[PBEsol ΔSCF on r2SCAN+rVV10 geometries] adsorbate-free Ru (0001) facet, surface Ru atom (bonded to H and 9 Ru; level with the adsorbate-free surface's top heavy atom) beside reacted GaEt3 (split into C2H5Ga (on Ru) and 2 × C2H5 (on Ru)), coverage 0.99 per nm² (remark: its lab check passed, but had no case like this; other products may be lower): EB(Ru 3d5/2) (EF = 0, calibrated to one experimental line) = 279.77 eV, EB(Ru 3d5/2) − EB(substrate Ru 3d5/2) = -0.22 eV